First-principles data

We ran LDA on a 2D sheet of TiSTe (space group P3m1, trigonal) (thickness of 3 layers) and found that its density of states within about 0.2 eV of the Fermi energy is 0.455 states/eV per atom.

When the rocksalt PbSe (001) surface (film thickness 18.6 Å) is calculated with PBE, the ionisation energy is 4.54 eV.

We ran PBEsol on a cadmium-for-zinc substitution in ZnAl₃C₃ (space group R3m, rhombohedral) (14.3% Cd-doped) and found that its lattice parameter a is 3.383 angstrom, its lattice constant c is 25.00 angstrom, its average distance from the dopant site to its 4 nearest neighbors is 2.304 angstrom and its ΔV_atom/V_atom is 1.249 %.

We ran vdW-DF2 on the HfTiGe₂ (010) surface (space group Amm2, orthorhombic) (film thickness 3.8 Å) and found that its workfunction is 3.98 eV.

We ran PBEsol on the hexagonal La₂O₃ (0001) surface (film thickness 18.6 Å) (remark: doubtful: it includes the strain energy of another functional's geometry) and found that its γ_surf is 0.80 J/m2.

We ran PW91 on the A-type Sc₂O₃ (0001) surface (film thickness 5.5 Å) and found that its CBM depth below vacuum is 3.15 eV.

When the zincblende MgO (110) surface (film thickness 8.2 Å) is calculated with MACE-MPA-0 (machine-learned potential), the γ_surf is 1.39 J/m2. Experimentally, MgO (phase not stated) has a surface energy of 1.2 J/m² (single crystal, 77 K, approximate mean effective surface energy to initiate cleavage, pre-cracked and tested at -196 C, double-cantilever beam cleavage).

When 2H-SnS2 (space group P-3m1) is calculated with rVV10, the lattice parameter a is 3.742 angstrom, the lattice constant c is 5.836 angstrom, the density ρ is 4.290 g/cm3, the ⟨dNN⟩ is 2.624 angstrom and the mean interlayer spacing ⟨d⟩ is 5.836 angstrom. As measured, SnS2 (P-3m1) has a = 3.639, c = 5.868 Å (berndtite C6) and a density of 4.6 g/cm³.

When chalcopyrite AgInSe₂ is calculated with PET-MAD-S 1.6+D3(BJ) (machine-learned potential), the formation energy per atom is -0.50 eV/atom. When it is measured, the formation enthalpy is -241.8 kJ/mol.

We ran PBE+D3(BJ) on a vanadium-for-molybdenum substitution in TaMoS₄ (space group P-6m2, hexagonal) (doped at 1 in 4, biaxially strained by +1% in the (0001) plane) and found that its energy of substitution is 0.14 eV.

We ran PBEsol on Re substituting for Mo in 2H-MoSe2 (space group P63/mmc) (1 in 8) (remark: doubtful) and found that its total spin magnetic moment of the cell is 0.130 μB and its maximum site-projected spin moment is 0.059 μB.

When a 2D sheet of CdI2-type H₂ZnO₂ (thickness of 2 layers) is calculated with PBE+D3(BJ), the cleaving energy is 0.59 J/m2.

We ran PBE+D3(BJ) on a sheet of BiSb3Te6 (space group Pm) (1 layer) and found that its CBM depth below vacuum is 4.20 eV.

We ran PBEsol on a neutral As vacancy in Ga2AlP2As (space group P3m1) (24-atom cell) (remark: doubtful: the moment doesn't fit the electron count, so bands are partly filled on this k-mesh) and found that its total spin magnetic moment of the cell is 0.776 μB and its maximum site-projected spin moment is 0.098 μB.

When ScTaO₄ (space group Pc, monoclinic) is calculated with PBE, the theoretical largest Eg near the Fermi energy is 2.939 eV and the theoretical electronic gap between occupied and empty levels is 2.939 eV.

We ran PBEsol on the In₂Al₃P₄As (100) surface (space group Imm2, orthorhombic) (film thickness 6.0 Å) and found that its ionisation energy is 5.45 eV.

When the fluorite CaF₂ (111) surface (film thickness 6.2 Å) is calculated with HSE06, the CBM depth below vacuum is 1.15 eV.

We ran LDA on alpha-V₂O₅ and found that its direction-averaged hole mass mh (harmonic mean) is 3.068 m₀.

When the (001) surface of Hg2P3Cl (space group C2/c) (3.7 Å film) is calculated with PBEsol, the ⟨dNN⟩ is 2.356 angstrom, the vertical distance between the film's topmost and bottommost nuclei is 2.292 angstrom and the minimum nearest-neighbour distance is 2.177 angstrom.

When a 2D sheet of HfSSe (space group P3m1, trigonal) (1 layer thick) is calculated with HSE06, the theoretical direct band gap is 2.424 eV.

We ran revPBE on the (100) surface of AgCuIn4 (space group I422) (6.8 Å film) (remark: doubtful: it includes the strain energy of another functional's geometry) and found that its γ_surf is 0.40 J/m2.

We ran PBE+D4 on a cadmium-for-indium substitution (next to 3 As and 1 Sb) in In₂Ga₂As₃Sb (space group Pm, monoclinic) (1 in every 8 substituted) and found that its theoretical electronic gap between occupied and empty levels is 0.000 eV.

When In₂AlGaP₃As (space group Pm, monoclinic) is calculated with PBE, the mixing enthalpy with respect to R3m In₂Ga₂P₃As and R3m In₂Al₂P₃As is 1.065 meV per atom.

We ran r2SCAN+rVV10 on PbMnI₄ (space group R-3m, rhombohedral) and found that its maximum site-projected spin moment is 4.581 μB.